Simulation summary

Si diffusion step along Si(0)-Si(II)-O at the Si(001)-SiO₂ boundary strained by +1.0% (structure A, entry 4, 2.37 Å Si-Si bond, 126° Si-O-Si angle) by r²SCAN (CP2K, on a learned potential's structure) -> formation energy with the atom's chemical potential taken in crystalline Si 4.05 eV, migration barrier Em 0.319 eV
Sb jump in a-SiO₂ (model C, path O–Si⁴⁺–O, site 60, θ(Si–O–Si) = 131°, 129°) by HSE06 (CP2K, on a learned potential's structure) -> formation energy with the atom's chemical potential taken in crystalline Si 3.72 eV, E_final − E_initial for the jump 0.697 eV
interfacial C hopping in Si(110)/SiO₂ (model C, strain -2.0%, path Si⁰-Si¹⁺-O, entry 47: r(Si-Si) = 2.35 Å, θ(Si-O-Si) = 141°) by PET-MAD (a learned potential) -> formation energy with the atom's chemical potential taken in crystalline Si 1.23 eV, E_final − E_initial for the jump 2.47 eV
Si hop via Si1+–Ge_Si–O at the (111) Si/SiO₂ interface (model A, one Si1+ replaced by Ge, entry 16, d_Si–Si = 2.30 Å, θ_Si–O–Si = 135°) by r²SCAN (VASP, relaxed) -> formation energy with the atom's chemical potential taken in crystalline Si 0.789 eV, E_final − E_initial for the jump 0.0703 eV
Pb hopping along Si⁰-Si¹⁺-O at a Si(110)/SiO2 interface, model C (entry 45: Si-Si 2.39 Å, Si-O-Si 141°) at +3.2% strain by r²SCAN (CP2K, on a learned potential's structure, mesh: 2) -> formation energy with the atom's chemical potential taken in crystalline Si 2.88 eV, E_final − E_initial for the jump -2.11 eV
Si²⁺–O–Si²⁺ migration path of arsenic across bridge 27 (Si–O–Si = 144°) at the -7.0%-strained Si(111)–SiO₂ interface (model A) by PET-MAD (a learned potential) -> formation energy with the atom's chemical potential taken in crystalline Si 4.08 eV, migration barrier Em 1.67 eV